formula & symmetry & method & magnetization M [μB/atom] \\
\hline
ZrP2S6 & P42/m & r2SCAN+D4 & 0.0 \\